NbHfPbBaO6 (space group F-43m, #216) by GGA-PBEsol (remark: doubtful: the cell and its end members may not have kept one structure) -> mixing energy relative to Ba2HfNbO6 and Pb2HfNbO6 in the Fm-3m structure 1.396 meV per atom